We ran rev-vdW-DF2 on r²SCAN+rVV10 geometries on one H2 molecule in low-density amorphous SiO2 (at one supercell's bottleneck, ringed by 9 Si and 9 O atoms and centred 2.68 Å from the nearest atom of the empty host, with a closest H–O contact of 2.52 Å) (remark: not checked against measurements; the glass is a bond-switching model; one of the path's saddles is unconfirmed, so the barrier may be too low) and found that its permeation energy barrier ΔE_perm (top of the easiest pathway through the glass, with the free gas as zero) is -0.01 eV and its E_a for diffusion (highest transition state on the easiest route through the glass vs. the most stable site) is 0.13 eV.
When one H2 molecule in organosilicate glass (SiCOH) in porous form (methyl:Si = 2:3, cell formula Si27C18O45H54) (at the migration bottleneck of one glass model, centred 2.56 Å from the nearest atom before gas insertion, tightest contact 2.64 Å from guest H to host H) is calculated with rev-vdW-DF2 on r²SCAN+rVV10 geometries (remark: not checked against measurements; the glass is a bond-switching model), the permeation energy barrier ΔE_perm (top of the easiest pathway through the glass, with the free gas as zero) is -0.08 eV and the E_a for diffusion (highest transition state on the easiest route through the glass vs. the most stable site) is 0.03 eV.
When one CO2 molecule in hydrogen-containing amorphous carbon (36 at.% H, cell formula C96H54) (bottleneck of a single cell, C24 ring, center 2.03 Å from nearest unperturbed host atom, min. contact O–H 1.91 Å) is calculated with rev-vdW-DF2 on r²SCAN+rVV10 geometries (remark: not checked against measurements; the glass is a bond-switching model; for the intact gas, which may also react with the glass), the permeation energy barrier ΔE_perm (top of the easiest pathway through the glass, with the free gas as zero) is 1.06 eV and the E_a for diffusion (highest transition state on the easiest route through the glass vs. the most stable site) is 1.47 eV.
We ran PBE0-D3(BJ) on r²SCAN+rVV10 geometries on one He atom in carbon-doped oxide (SiCOH) with one CH3 per Si (amorphous Si22C22O33H66 model) (bottleneck of one cell, d(center–nearest atom) = 1.49 Å in the unperturbed host, guest–host d_min = 2.26 Å for He···H) (remark: not checked against measurements; the glass is a bond-switching model) and found that its permeation energy barrier ΔE_perm (top of the easiest pathway through the glass, with the free gas as zero) is 0.19 eV and its E_a for diffusion (highest transition state on the easiest route through the glass vs. the most stable site) is 0.23 eV.
We ran rev-vdW-DF2 on r²SCAN+rVV10 geometries on one H2 molecule in amorphous sp²-BN (at one supercell's bottleneck, ringed by 7 B and 7 N atoms and centred 2 Å from the nearest atom of the empty host, with a closest H–N contact of 1.93 Å) (remark: not checked against measurements; the glass is a bond-switching model; for the intact gas, which may also react with the glass) and found that its permeation energy barrier ΔE_perm (top of the easiest pathway through the glass, with the free gas as zero) is 1.50 eV and its E_a for diffusion (highest transition state on the easiest route through the glass vs. the most stable site) is 1.71 eV.
We ran r²SCAN on r²SCAN+rVV10 geometries on one NO molecule in hydrogenated amorphous silicon carbonitride (a-SiCN:H, 39 at.% H, Si36N22C28H54 cell) (remark: not checked against measurements; the glass is a bond-switching model; the search can miss sites where the gas takes an electron or reacts; in some cells the barrier is only a lower bound for its path, or the top is approximate, as no saddle converged) and found that its permeation energy barrier ΔE_perm (top of the easiest pathway through the glass, with the free gas as zero), median value for 5 cells is 0.40 eV and its median diffusion activation energy E_D (5 cells, maximum along the most favourable pathway through the glass, measured from the most stable site) is 0.47 eV.
When one CO2 molecule in phosphorus-doped oxide (PSG) with 1 P per 8 Si (Si32P4O74 cell) (at one supercell's bottleneck, ringed by 12 Si and 12 O atoms and centred 2.03 Å from the nearest atom of the empty host, with a closest C–O contact of 2.42 Å) is calculated with rev-vdW-DF2 on r²SCAN+rVV10 geometries (remark: not checked against measurements; the glass is a bond-switching model), the permeation energy barrier ΔE_perm (top of the easiest pathway through the glass, with the free gas as zero) is 0.75 eV and the E_a for diffusion (highest transition state on the easiest route through the glass vs. the most stable site) is 1.15 eV.